Ag₄Zn₂Si₂Se₃S₅ [P1], ε_[100] = +1.5%, uniaxial / PBEsol / softest optical mode frequency at q = 0 (negative if unstable): 32.50 cm⁻¹ / mean high-frequency relative permittivity: 7.350 / polarization-averaged long-wavelength refractive index: 2.711
ScAgGa [P-6m2], +0.75% uniaxial strain along [1-100] / HISS / softest optical mode frequency at q = 0 (negative if unstable): 96.54 cm⁻¹
Au₂ZnSiS₄ [Pmn2₁], under biaxial strain of -2.4% in the (001) plane / r2SCAN / softest optical mode frequency at q = 0 (negative if unstable): -33.62 cm⁻¹
Cs₃TeO₄F [P-43m] / PBEsol / softest optical mode frequency at q = 0 (negative if unstable): 32.42 cm⁻¹ / mean high-frequency relative permittivity: 2.636 / polarization-averaged long-wavelength refractive index: 1.624 / birefringence n∥ − n⊥ relative to the optic axis: 0.000
PbSn2ZnS4 [Cm], -1.5% biaxial strain in the (100) plane / r2SCAN / softest optical mode frequency at q = 0 (negative if unstable): 45.87 cm⁻¹ / mean high-frequency relative permittivity: 9.133 / polarization-averaged long-wavelength refractive index: 3.022
K₂PbSTe [P2₁/m], applied [100]–[010] shear of +1.2% / r2SCAN / softest optical mode frequency at q = 0 (negative if unstable): 35.62 cm⁻¹ / mean high-frequency relative permittivity: 5.010 / polarization-averaged long-wavelength refractive index: 2.238
Rh2CdZn3 [Cmmm] / PBEsol / softest optical mode frequency at q = 0 (negative if unstable): 105.1 cm⁻¹
Ti₃Pt₃Sn₂Si [P3m1] / r2SCAN / softest optical mode frequency at q = 0 (negative if unstable): 68.43 cm⁻¹ / Tr(κL)/3 at 300 K: 12.73 W/mK / 300 K lattice thermal conductivity (LTC) transverse to the c axis: 13.44 W/mK / lattice thermal conductivity in the c direction at 300 K: 11.32 W/mK / directionally averaged lattice thermal conductivity at 300 K without isotope scattering: 12.94 W/mK